Al₆Cu₆La [Immm]
functional: r2SCAN
Im ε_inter at ħω = 3 eV: 16
Im ε_inter at ħω = 5 eV: 8.4

RhRuMgSb [F4̄3m]
functional: r2SCAN
single-crystal elastic constant C11: 269 GPa
single-crystal elastic constant C12: 129 GPa
single-crystal elastic constant C44: 96.3 GPa

Pu₂H₅ [I4₁/amd]
functional: r2SCAN
net magnetization: 0.00 μB per atom

Pd₂MgSb [P4/mmm]
functional: r2SCAN
reflectance dip wavelength: 490 nm
reflectance at the dip minimum: 42 %